DFT results

V3Ru5 [Pbam] by MACE-MPA-0 (machine-learned potential) -> polycrystalline shear modulus in the Voigt-Reuss-Hill approximation 102.4 GPa, Hill-averaged Young's modulus 271.2 GPa, Poisson's ratio (Hill) 0.324, longitudinal sound velocity vl (polycrystalline) 6.298 km/s, vt (polycrystal) 3.211 km/s, elastic Debye temperature θD 447.0 K
Al3CuNb2 [P63/mmc] by DFT-PBEsol -> DOS within ~0.4 eV of EF 0.370 states/eV per atom
Ba2Si [P31m], gallium substitutional on silicon (GaSi) (3-fold site), 1 out of 9 by HISS -> net μ_spin per cell 1 μB, max. atomic spin moment ms 0.386 μB
Cr2VScO6 [R3], zinc substitutional on chromium (Zn_Cr) (site 1 of 2), 1 out of 8 by DFT-r2SCAN -> unit-cell edge length a 5.080 Å, unit-cell parameter c 13.75 Å, average distance from the dopant site to its 6 nearest neighbors 2.105 Å, ΔV/V (per-atom volumes) 0.388 %
delafossite InAgO2, gallium substitutional on indium (GaIn), 1 out of 7 by DFT-HSE06 -> theoretical widest band gap in the vicinity of the Fermi level 1.661 eV, theoretical energy gap between occupied and unoccupied states 1.661 eV [experiment: undoped InAgO2 (α, delafossite, R-3m): band gap 1.9 eV]
Pd7Ni [Fm-3m] by PBEsol+DMFT -> maximum PM-phase persistent d-shell moment 0.902 μB, max. instantaneous d moment 1.035 μB
Sc7As2Te2 [Imm2], neutral As vacancy, 33-atom cell by HSE03 (remark: doubtful: the average over energy may be far from the value at the Fermi level itself, and can even change the other way) -> DOS within ~0.4 eV of EF 0.739 states/eV per atom
PdPtFe2 (110) [P4/mmm], 3.8 Å thick film by PBEsol+SOC -> max. atomic spin moment ms 3.039 μB, highest atom-resolved orbital moment mL in absolute value 0.092 μB
YO2 (010) [C2/m], 9.3 Å thick film by DFT-PBEsol -> theoretical band-gap energy 2.70 eV
HfV3Ga2N2 [P3m1] by MS0 -> DOS within ~0.4 eV of EF 0.623 states/eV per atom
Ag3Sc2Mg2 [R-3m] by PET-OMat-S (machine-learned potential) (remark: without LO-TO splitting) -> maximum zone-center phonon frequency (no LO-TO splitting) 256 cm-1
Pd13Fe3 [Amm2], silver substitutional on palladium (AgPd) (site 3 of 7), 1 out of 26 by HSEsol -> DOS within ~0.4 eV of EF 0.425 states/eV per atom, spin polarisation near the Fermi level -47.82 %, max. atomic spin moment ms 3.823 μB
FeRbCsH4 [I-4m2] by DFT (LDA) (remark: doubtful: so small a gap may close between the k-points) -> theoretical band-gap energy 0.03 eV
HfTiNi2, (11-20) film, about 8 Å thick (on the ordered crystal's own axes), with Co for the outermost Ni by DFT-PBEsol -> WF 4.04 eV
AlAg2 (010) [Cm], 5.8 Å thick film by DFT-PBEsol (remark: doubtful) -> DOS within ~0.2 eV of EF 0.265 states/eV per atom
Ta2Ru5Al3 [P-1], Hg substituting for Al (site 1 of 2), 1 in 9 by DFT-r2SCAN (remark: doubtful) -> energy of substitution 3.46 eV